Computed values

According to DFT (r2SCAN), Pt4B3 (C2/c) has a C44 of 34.3 GPa, a C55 of 42.5 GPa, a C66 of 24.3 GPa, a C15 of 22.3 GPa, a C25 of 26.8 GPa and a C35 of -18.8 GPa.

According to r2SCAN+rVV10, RbVP2S7 (C2, #5) has a C44 of 6.1 GPa, a C55 of 10.0 GPa, a C66 of 21.6 GPa, a C15 of 3.5 GPa, a C25 of -3.4 GPa and a C35 of 0.3 GPa.